- intermetallic MgTi$_{2}$Pt$_{2}$ (space group P4/mbm, #127): OFR2 electronic density of states near the Fermi level (within about 0.2 eV) 0.563 states/eV per atom
- Mo2 S3 Se5 V2 (space group P3m1, #156), substitutional Fe on the vanadium site (Fe$_{V}$) (next to 6 Se), site fraction 1/6: rev-vdW-DF2 electronic density of states near the Fermi level (within about 0.4 eV) 0.317 states/eV per atom, spin polarization ratio near the Fermi energy -12.12 %, total spin moment m$_{s}$ of the cell 2.098 Bohr magnetons, maximum spin magnetic moment on a single atom 0.669 Bohr magnetons
- Ge2 Ni7 Pd1 Si6 (space group Pm, #6), neutral missing Ni atom (V$_{Ni}$) (next to 4 Ni and 6 Si), vs. pure elements, 32 atoms/cell: HSE06 (remark: doubtful: it includes the strain energy of another functional's geometry) formation energy E$_{f}$ 2.5 eV
- lanthanum gold arsenide (LaAu$_{3}$As$_{2}$) (space group P$\bar{1}$, #2): BEEF-vdW electronic density of states near the Fermi level (within about 0.4 eV) 0.202 states/eV per atom
- HfCu4Zn (space group F-43m), neutral Hf vacancy, 24-atom cell, from the pure elements: r²SCAN formation energy E$_{f}$ 2.6 eV
- calcium yttrium palladium silicide (CaYPd$_{5}$Si$_{2}$) (space group P4/mmm, #123), neutral Pd self-interstitial (Pd$_{i}$), vs. pure elements, 36 atoms/cell: HSE06 (remark: doubtful: it includes the strain energy of another functional's geometry) formation energy E$_{f}$ 1.4 eV
- Mg2Cd3S4Te (space group R3m), (11-20) surface, 6.3 Å film: PBEsol ionization potential 5.7 eV
- Zr6C5O (space group C2/m): PBEsol volume per atom 13 A^3/atom
- I2 Pb3 S2(110) (space group C2/m, #12), 12.3 Å thick: PBEsol CBM depth below vacuum 3.7 eV
- Ti3Nb3C2 (space group Pmm2): r²SCAN electronic density of states near the Fermi level (within about 0.4 eV) 0.667 states/eV per atom, enthalpy of mixing ΔH$_{mix}$ from the Pmmn end members Nb$_{3}$C and Ti$_{3}$C 10.42 meV per atom
- Ga4 In1 P4 Sb1(100) (space group Imm2, #44), 6.0 Å thick: r²SCAN E$_{surf}$ 0.7 J m⁻²
- scandium selenide (Sc$_{3}$Se) (space group Pnma, #62), substitutional La on the Sc site (La$_{Sc}$) (14-fold site), site fraction 1/24: r²SCAN electronic density of states near the Fermi level (within about 0.4 eV) 0.960 states/eV per atom